DFT results

DFT (LDA) predicts that an antiparallel bilayer of MoSe2 on WSe2 in AbA CbC stacking (sites lettered from the bottom, anions in capitals, strained to a common lattice, in an applied vertical field D/ε0, positive upward, atoms held fixed) (remark: not checked against measurements) has an energy relative to AbA BaB stacking at -2 V/nm of 36.03 meV per unit cell, an energy relative to AbA BaB stacking at -1 V/nm of 36.04 meV per unit cell, an energy relative to AbA BaB stacking at -0.4 V/nm of 36.03 meV per unit cell, an energy relative to AbA BaB stacking at 0 V/nm of 36.03 meV per unit cell, an energy relative to AbA BaB stacking at 0.4 V/nm of 36.02 meV per unit cell and an energy relative to AbA BaB stacking at 1 V/nm of 36.00 meV per unit cell.